First-principles data

crystal & symmetry & theory & calculated electronic band gap [eV] \\
\hline
yavapaiite-type SrGe(PO4)2 & C2/m, #12 & hybrid DFT (HSE06) & 6.5 \\